Calculated properties

| Compound | Space group | Theory | Formation enthalpy [eV atom⁻¹] |
|---|---|---|---|
| trigonal BaSrAg6In | P3m1, No. 156 | PBEsol | -0.19 |